Simulation summary

| Crystal | Space group | Method | Volume [Å³ per atom] |
|---|---|---|---|
| TiPtGa | P63/mmc | BEEF-vdW | 15.6 |
| AuPtLaAl | R3m, No. 160 | PBEsol | 21.2 |
| Al2ZnTa | I-4m2, No. 119 | r2SCAN+rVV10 | 15.4 |
| LuLa3N2Se2F2 | Cm, No. 8 | r2SCAN | 21.3 |
| Nb3Ni | Pm-3n | r2SCAN | 16.3 |
| Ga3PAs2 | P63mc, No. 186 | PBEsol | 21.8 |
| Au2HgCl2Br2 | C2 | PBEsol | 28.4 |
| YK3I6 | R-3, No. 148 | r2SCAN | 48.0 |
| NiAuSb | F-43m, No. 216 | MS2 | 17.7 |
| Fe5Ir | Cmmm | PBEsol | 11.8 |
| Cd2MgSe2Te | Immm | HSE06 | 23.9 |
| Rb2SiF2Cl4 | C2/m, No. 12 | WC | 24.3 |